First-principles data

trigonal Te [P3₁21], biaxial ε_∥ = -0.75%, (0001) plane by PBE+D3(BJ) → lowest optical phonon at the zone centre (negative if imaginary) 81.58 cm⁻¹
Ge3 O8 Si1 [Immm], biaxial ε_∥ = -3%, (001) plane by PBE → lattice constant a 5.538 Å, lattice constant b 6.057 Å, lattice constant c 6.324 Å, density 5.854 g/cm³, mean distance to the nearest neighbour 1.806 Å, shortest distance from O to its first shell of neighbours 1.781 Å
Br2 Cl1 Na1 [P4/mmm] by PBEsol → mean electron mass 0.30 electron masses
SiGe [P63/mmc] by PBEsol → elastic constant C33 178.5 GPa, elastic constant C44 47.35 GPa
B2 CaHg by PET-OMat-S (machine-learned potential) → volume 27.5 Å³ per atom
MgPbO2 [P4/nmm], +1.6% uniaxial strain along [001] by HSE06@PBE → calculated band gap 2.86 eV
B2 ZrPd [Pm-3m] by PET-OMat-S (machine-learned potential) → volume 18.8 Å³ per atom
Hf2ZrTiO8 [Pm], -2.4% biaxial strain in the (001) plane by AM05 → calculated smallest direct gap 2.989 eV